## 3C-SiC (space group No. 216), Fe substituting for Si, 3C polytype, charge 0, spin 2, about C3v symmetry, nucleus: Si with 4 C at 1.86 to 1.89 Å, 3.09 Å from the atom with the most spin, mean of 6 alike
HSE06 hybrid DFT results
remark: may be spin-contaminated; the isotropic part lacks core polarization
principal ²⁹Si hyperfine value (smallest in size): -4.54 MHz
principal ²⁹Si hyperfine value (middle in size): -4.83 MHz
principal ²⁹Si hyperfine value (largest in size): -7.03 MHz